InAl5As3Sb3 (P3m1) (-1.5% biaxial strain in the (11-20) plane, other dimensions held) was studied in HSE, where its computed smallest direct gap equals 1.115 eV, its E<sub>strain</sub> equals 5.874 meV per atom and its direction-averaged in-plane stress σ<sub>ip</sub> (positive for tension) equals -2.394 GPa. Within HSE, ordered Si<sub>0.5</sub>Sn<sub>0.5</sub> (Imm2, #44) (external pressure of 4 GPa) is found to have a computed smallest direct gap of 0.568 eV. CdPbTeO6 (P312) was studied in DD-RSH-CAM, where its computed smallest direct gap equals 3.860 eV. Within MN12-SX, CsNa2RhCl6 (cesium sodium rhodium chloride) (R-3) (under 2 GPa pressure) is found to have a computed smallest direct gap of 4.380 eV. GaAl<sub>2</sub>BN<sub>4</sub> (I-4, #82) (external pressure of 4 GPa) was studied in HSE, where its computed smallest direct gap equals 4.375 eV. ordered InP<sub>0.25</sub>As<sub>0.75</sub> (P-4m2, #115) was studied in r2SCAN-L (remark: doubtful: the gap is so narrow that the bands may be crossed or inverted), where its computed smallest direct gap equals 0.120 eV. Within LC-ωPBE, SnGeBi<sub>2</sub>Se<sub>5</sub> (R3m, #160) is found to have a computed smallest direct gap of 3.329 eV. indium monosulfide (InS) (R3m, #160) (fixed InSe cell) was studied in r2SCAN+D3(BJ), where its computed smallest direct gap equals 0.879 eV. When unstrained InS (β, orthorhombic) is measured, the smallest direct gap is 2.58 eV.